Calculated properties

[GGA-PBE] YSi3N5 (space group P2_1, No. 4): calculated E_gap = 2.43 eV
[r2SCAN+rVV10] anti-Ruddlesden-Popper Sr4Sb2O (space group I4/mmm, No. 139): calculated E_gap = 1.29 eV